DFT results

Formula & Space group & System & Functional & Result & expt. \\
\hline
Mn$_5$Ge & P$\bar{3}$m1 & - & r2SCAN & mass density 6.473 g/cm³; mean nearest-neighbour (NN) spacing 2.628 Å; cell parameter a 4.344 Å; lattice parameter c 5.452 Å; mean first-shell distance at the Mn site 2.779 Å & - \\
Pd3In & Pm-3m & +1% uniaxial strain along [001] & r2SCAN & mass density 11.26 g/cm³; mean nearest-neighbour (NN) spacing 2.815 Å; minimum distance from In to its nearest neighbors 2.815 Å; first-shell In bond distance (max.) 2.836 Å; mean strain normal to the load axis -0.442 % & - \\
ordered Ta$_{0.25}$Nb$_{1.75}$Pt & I4mm & - & r2SCAN & mass density 12.95 g/cm³; mean nearest-neighbour (NN) spacing 2.739 Å; cell parameter a 4.742 Å; lattice parameter c 18.38 Å; mean nearest-neighbour (NN) distance of niobium for a coordination number of 14 3.024 Å; mean nearest-neighbour (NN) distance of tantalum for a coordination number of 14 3.045 Å & - \\
Ga$_2$Al$_2$B$_3$Sb$_7$ & I$\bar{4}$m2 & - & r2SCAN & mass density 5.297 g/cm³; mean nearest-neighbour (NN) spacing 2.459 Å; cell parameter a 4.048 Å; lattice parameter c 41.26 Å; ⟨d⟩ from the Sb site to its 4 NNs 2.508 Å & - \\
NbMoSi2 & Imm2 & - & r2SCAN & mass density 6.359 g/cm³; mean nearest-neighbour (NN) spacing 2.512 Å; cell parameter a 3.292 Å; b-axis length 3.437 Å; lattice parameter c 11.31 Å; ⟨d⟩ from the Si site to its 6 NNs 2.549 Å & - \\
YScCuAg & P4mm & - & r2SCAN & mass density 6.258 g/cm³; mean nearest-neighbour (NN) spacing 2.888 Å; cell parameter a 3.402 Å; lattice parameter c 6.999 Å; ⟨d⟩ from the Cu site to its 13 NNs 3.079 Å & - \\
zinc-blende cadmium sulfide & F$\bar{4}$3m & under uniaxial strain of -2% in the [001] direction & r2SCAN & mass density 4.740 g/cm³; mean nearest-neighbour (NN) spacing 2.543 Å; minimum distance from Cd to its nearest neighbors 2.543 Å; first-shell Cd bond distance (max.) 2.543 Å; mean strain normal to the load axis 0.859 % & unstrained CdS (cubic, F-43m): density 4.82 g/cm³ \\
ScCd$_2$ & P6/mmm & - & PBEsol & mass density 7.162 g/cm³; mean nearest-neighbour (NN) spacing 2.894 Å; cell parameter a 4.775 Å; lattice parameter c 3.168 Å; ⟨d⟩ from the Sc site to its 14 NNs 3.178 Å & - \\